DFT results

## ferroelectric orthorhombic hafnium dioxide, (Ti_{Hf} + F_{O}) complex, q = +2, S = 1/2, 3-fold coordinated O site with a mean Hf–O distance of 2.10 Å, approximate C1 symmetry
HSE06 results
remark: the electron may be partly the host's own
net spin on all the F atoms: 0.00 electrons
net spin on all the Hf atoms: -0.02 electrons
net spin on all the O atoms: 1.06 electrons
net spin on all the Ti atoms: -0.04 electrons

## periclase (magnesia), (Sc_{Mg} + F_{O}) complex, charge state 0, S = 1, approximately Cs symmetry
r2SCAN on HSE06 geometries results
remark: the ground state is unsure
net spin on all the F atoms: 0.16 electrons
net spin on all the Mg atoms: 0.51 electrons
net spin on all the O atoms: 0.39 electrons
net spin on all the Sc atoms: 0.94 electrons

## cubic yttrium(III) oxide (space group Ia-3, No. 206), (Hf_{Y} + F_{O}) complex, charge state -2, S = 1, Y site with 6 O neighbors at 2.28 Å on average, approximate C1 symmetry
r2SCAN on HSE06 geometries results
net spin on all the F atoms: 0.03 electrons
net spin on all the Hf atoms: 0.12 electrons
net spin on all the O atoms: 0.72 electrons
net spin on all the Y atoms: 1.14 electrons